bare, unpassivated (110) RuAl, surface Ru atom (bonded to 6 Al and 4 Ru, and to Cl of the adsorbate; 0.2 Å above the adsorbate-free surface's top heavy atom; one of 4 alike) beside intact adsorbed WCl5, θ = 1.00 nm⁻² by r²SCAN on r²SCAN+rVV10 geometries (remark: at best metastable, as a reacted form is lower; may include a change of magnetic state) → Bader charge on Ru in the core-hole state, including the charge of the hole -1.29 e, spin moment on the ruthenium atom in the core-hole final state -0.02 Bohr magnetons
(2×2)-O/Ru(0001) (0.25 ML, hcp hollow), surface Ru atom (bonded to O and 9 Ru, and to Cl of the adsorbate; 1.1 Å below the adsorbate-free surface's top heavy atom; one of 2 alike) beside reacted MoOCl4 (split into Cl3MoO (on O and Ru) and Cl (on Ru)), θ = 0.99 nm⁻² by r²SCAN on r²SCAN+rVV10 geometries (remark: other products may be lower) → Bader effective charge of ruthenium in the ground state 0.34 e, Bader charge on Ru in the core-hole state, including the charge of the hole 0.02 e
an extra Ru atom in amorphous Zr2Al2O7, charge +2, mean over cells by r2SCAN (remark: a learned potential made the glass) → Bader charge of Ru at the transition state of migration 1.04 e, transition-state total magnetic moment for migration 0 Bohr magnetons, minimum Ru–neighbour separation at the saddle point of the migration path 1.95 Å, strain energy of the glass at the transition state of migration 4.42 eV
Si(100)-(2×1):Cl with Cl–Si–Si–Cl dimers, Ru atom (in O4Ru; bonded to 4 O, and to Si of the surface) of reacted RuO4 (split into Ru (on Si) and 4 × O (on Si)), θ = 0.85 nm⁻² by r²SCAN on r²SCAN+rVV10 geometries (remark: other products may be lower; less sure, as electrons probably drifted into a level that the hole pulls down) → Bader charge on Ru in the core-hole state, including the charge of the hole 0.34 e, adsorbate's uptake of Bader electrons in response to core ionisation (overstates the charge transfer) 0.84